DFT results

Crystal & Space group & Case & Theory & ΔE$_{f}$ [eV] \\
\hline
Pt5Pd & P4/mmm & neutral B interstitial, 24-atom cell, Pt-rich & PET-MAD-S 1.6 (machine-learned potential) & -0.8 \\
Ga$_{2}$PtCo$_{2}$IrMn$_{2}$ & P$\bar{4}$m2 & neutral iridium on the cobalt site (IrCo) (site 2 of 2), 32-atom cell, from the pure elements & r2SCAN+rVV10 & -0.4 \\